Computed values

According to HSE06, BaGe$_{2}$Rh$_{3}$ (No. 191) has a shear modulus (Hill average) of 76.28 GPa, a Young's modulus (Hill average) of 193.4 GPa, an elastic constant C11 of 220.7 GPa, an elastic constant C12 of 64.22 GPa, an elastic constant C13 of 106.4 GPa and an elastic constant C33 of 278.7 GPa.
At the PET-OMat-S (machine-learned potential) level, CoGa$_{2}$Ti$_{6}$ (No. 189) shows a shear modulus (Hill average) of 59.78 GPa, a Young's modulus (Hill average) of 153.6 GPa, an elastic constant C11 of 200.0 GPa, an elastic constant C12 of 77.65 GPa, an elastic constant C13 of 86.03 GPa and an elastic constant C33 of 173.0 GPa.
According to MACE-MPA-0 (machine-learned potential), Y4Ag4Se3STe4 (Pm) has a shear modulus (Hill average) of 14.19 GPa, a Young's modulus (Hill average) of 38.97 GPa, a highest zone-centre vibration of the computed cell of 251.8 cm⁻¹, an energy of mixing from YAgSeTe and YAgSTe in the R-3m structure of 1.933 meV/atom, a Poisson's ratio (Hill average) of 0.374 and a longitudinal speed of sound in a polycrystal of 3.441 km/s.
According to PET-OMat-S (machine-learned potential), Ga$_{2}$PtRhTi$_{2}$ (No. 187) has a shear modulus (Hill average) of 42.52 GPa, a Young's modulus (Hill average) of 116.8 GPa, an elastic constant C11 of 275.9 GPa, an elastic constant C12 of 143.4 GPa, an elastic constant C13 of 92.55 GPa and an elastic constant C33 of 208.8 GPa.